DFT results

* Si30B8O72 model of borosilicate glass with four B for every 15 Si, reaction B-O + HCl → B-Cl + H-O of one molecule with one B-O bond, at one 1.37 Å bond picked for a low product, with the attacked B bonded to 3 O, and the leaving O to 2 B at an angle of 130° to the bond, before the molecule comes: r2SCAN+rVV10 (remark: the glass is a bond-switching model) partial charge of the attacked boron from Bader analysis 2.44 e, Bader charge of the leaving oxygen -1.63 e
* sp²-bonded amorphous BN, reaction B-N + HCl → B-Cl + H-N of one molecule with one B-N bond, at one 1.47 Å bond picked as typical, with the attacked B bonded to 3 N, and the leaving N to 3 B at angles of 110° and 122° to the bond, before the molecule comes: r2SCAN+rVV10 (remark: the glass is a bond-switching model) partial charge of the attacked boron from Bader analysis 2.27 e, Bader charge of the leaving nitrogen -2.25 e